DFT results

formula	symmetry	case	functional	result
Bi8Ni8O23 (bismuth nickel oxide)	Pmn2_1, No. 31	-	r²SCAN	net magnetic moment μ 0.00 μ_B/atom
CdAs2 (cadmium arsenide)	Pna2_1, No. 33	carriers: holes	PBEsol, with the gap widened to HSE06's	electronic dielectric constant with a scissor shift to the HSE06 band gap 10.3; static permittivity εs (HSE06-corrected band gap) 12.2
ZnNiO3 (zinc nickel oxide)	R-3, No. 148	-	r²SCAN+U	modulus of rigidity 69 GPa; E 186 GPa
Ni-Cu-Al compound NiCuAl3	P-3m1, No. 164	-	phonons alone in r²SCAN, at 300 K	r2SCAN electron mean free path at 300 K, including any spin-orbit correction 30.7 nm; intrinsic (phonon-limited) resistivity ρe-ph at T = 300 K (r²SCAN plus SOC correction, if any) 5.42 μΩ·cm
AlCrV2O8 (aluminum chromium vanadium oxide)	P-1, No. 2	-	r²SCAN+U	largest local moment 2.28 μ_B; net magnetization 0.00 T; energetic preference for ferromagnetism over the lowest-lying alternative ordering -1.4 meV per magnetic atom
Li4FeH6 (lithium iron hydride)	R-3c, No. 167	-	r²SCAN+rVV10	heat of formation -0.41 eV atom⁻¹
Y2Sc2Zr2BeB11	Pm	no spin	r²SCAN	heat of formation -0.76 eV atom⁻¹
ordered PdI1.5Br0.5	P-4, No. 81	temperature: 300	r²SCAN	lattice thermal conductivity κL in the c direction at 300 K from the phonon BTE with the r2SCAN functional 1.13 W/(m K)
ordered ScGa0.5Al2.5	Pmmm, No. 47	-	r²SCAN	modulus of rigidity 77 GPa; E 181 GPa
TaLuPbCaO6	P2_1, No. 4	-	r²SCAN	theoretical density 8.65 g/cm³; decomposition energy (negative if stable) 18 meV/atom; cohesive energy per atom 6.45 eV atom⁻¹
V2Mo2O11 (vanadium molybdenum oxide)	P1, No. 1	-	r²SCAN	r2SCAN-calculated ε_inf 5.53
ZnIn2SnN4 (zinc indium tin nitride)	Pmn2_1, No. 31	temperature: 300, grain: 20, mass of: Zn, mass: 115.0	Boltzmann equation in r²SCAN+rVV10, with Zn's mass set to 115	wave-like tunneling fraction of the lattice thermal conductivity at 300 K from the Boltzmann transport equation in r2SCAN with the mass of one element altered 0.40 %; four-phonon scattering fraction for heat-carrying modes at 300 K from the Boltzmann transport equation with r2SCAN and an altered atomic mass for one element 5.4 %; mean free path Λ50 at which the normalized cumulative κ_lat reaches 0.5 (r²SCAN BTE, one element's mass modified, T = 300 K) 231.6 nm; κL along a at 300 K (BTE, r2SCAN, one element's mass modified) 39.78 W/(m K); κl,b (300 K, BTE, r2SCAN, mass substitution on one element) 42.80 W/(m K); c-axis lattice thermal conductivity at 300 K from the Boltzmann transport equation in r2SCAN with the atomic mass of one element altered 45.35 W/(m K)
Ba4LaO5 (barium lanthanum oxide)	I4, No. 79	-	r²SCAN	λ × mean-squared phonon energy from r2SCAN (SOC correction included, if any) 199 meV²; logarithmic average phonon frequency ω_log 19.4 meV
zinc-blende Ge0.5Si0.5	F-43m, No. 216	-	r²SCAN+rVV10	theoretical density 3.95 g/cm³; decomposition energy (negative if stable) 13 meV/atom; cohesive energy per atom 4.43 eV atom⁻¹
CuIn2PS2	I-4m2	-	r²SCAN	modulus of rigidity 29 GPa; E 76 GPa
Ga4Si3P3N13	P-43n, No. 218	-	r²SCAN	net magnetic moment μ 0.00 μ_B/atom